{"formula": "TaV4WC6", "sg": "#174", "case": "-1.6% (0001) biaxial strain", "xc": "PBE", "calculated energy band gap [eV]": 0.00}
{"formula": "CoSi", "sg": "Pnma", "xc": "r²SCAN", "calculated energy band gap [eV]": 0.00}
{"formula": "Bi2S3", "case": "two-dimensional structure", "xc": "PBEsol", "calculated energy band gap [eV]": 1.01}
{"formula": "ZrSiO4", "sg": "Imm2", "xc": "PBE", "calculated energy band gap [eV]": 4.87, "measured": "ZrSiO4 (body-centred tetragonal, I41/amd): band gap = 6.5 eV (approximate)"}
{"formula": "CsTlBr3", "sg": "Pm-3m", "case": "on the lattice of CsTlCl3", "xc": "PBEsol", "calculated energy band gap [eV]": 0.00}
{"formula": "Fe4Co3Pt", "sg": "#65", "case": "under uniaxial strain of +1% in the [010] direction", "xc": "PBEsol", "calculated energy band gap [eV]": 0.00}
{"formula": "Ge7Si3", "sg": "R3m", "case": "at 2 GPa", "xc": "PBE0", "calculated energy band gap [eV]": 1.59}
{"formula": "ferroelectric orthorhombic ZrO2", "xc": "HSE06@PBE", "calculated energy band gap [eV]": 5.90, "measured": "ZrO2 (phase not stated): band gap = 5.8 eV (gate oxide)"}
{"formula": "cubic antiperovskite Ca3NSb", "xc": "PBEsol", "calculated energy band gap [eV]": 0.33}
{"formula": "BaCdPF", "sg": "#129", "xc": "WC", "calculated energy band gap [eV]": 1.09}
{"formula": "Ge3Si5", "sg": "#35", "case": "under uniaxial strain of +0.8% in the [010] direction", "xc": "LDA", "calculated energy band gap [eV]": 0.41}
{"formula": "SnGeS2Se2", "sg": "#6", "case": "under uniaxial strain of +2.4% in the [001] direction", "xc": "B3LYP", "calculated energy band gap [eV]": 1.27}
{"formula": "CsBa2Br5", "sg": "#140", "case": "using the CsPb2Br5 cell parameters", "xc": "PBE", "calculated energy band gap [eV]": 4.13}
{"formula": "InS", "sg": "#187", "case": "at 1.5 gigapascals", "xc": "PBE0", "calculated energy band gap [eV]": 2.25, "measured": "InS (β, orthorhombic, Pnnm) at ambient pressure: band gap = 2.07 eV (indirect)"}
{"formula": "AlB7N8", "sg": "#8", "case": "+2% (001) biaxial strain", "xc": "GFN1-xTB (tight binding)", "calculated energy band gap [eV]": 4.11}
{"formula": "NbTaSiGe", "sg": "Pmm2", "case": "at 10 GPa", "xc": "BLYP", "calculated energy band gap [eV]": 0.00}